1. a-InGaZnO$_{4}$ (6.9 OH/nm²), loss peak (mostly the bend of OH bonded to Hf and In) in the infrared difference spectrum (after less before, reacting groups only, field normal to the surface, 20 cm-1 line width) of the step O-H* + O-HfCl3* → (O)2HfCl2* + HCl (earlier: HfCl4 binds at O-H and loses Cl as HCl), in-plane cell area of 1.2 nm²: r2SCAN+rVV10 (remark: not checked against measurements; one small patch, and a learned potential made the glass; the product may have lower forms) IR int. loss (normalized per cell, height-matched single line) 15 km/mol
2. bare ruthenium (0001) substrate, loss peak (mostly the umbrella of CH3 bonded to three Ru) in the infrared difference spectrum (after less before, reacting groups only, field normal to the surface, 20 cm-1 line width) of the step Me* → CH2* + H* (earlier: Me is adsorbed alone), in-plane cell area of 1.0 nm²: r2SCAN+rVV10 (remark: not checked against measurements; the product may have lower forms) IR int. loss (normalized per cell, height-matched single line) 19 km/mol
3. (101)-oriented alpha-cristobalite SiO$_{2}$ with 4.9 Q3 Si-OH surface sites per nm², loss peak (mostly the O-H stretch of weakly hydrogen-bonded OH bonded to Si; the lower in wavenumber of 2 such) in the infrared difference spectrum (after less before, reacting groups only, field normal to the surface, 20 cm-1 line width) of the step O-H* + SiMe3(NEt2) → O-SiMe2(NEt2)* + CH4, in-plane cell area of 1.6 nm²: r2SCAN+rVV10 (remark: not checked against measurements; the product may have lower forms) IR int. loss (normalized per cell, height-matched single line) 34 km/mol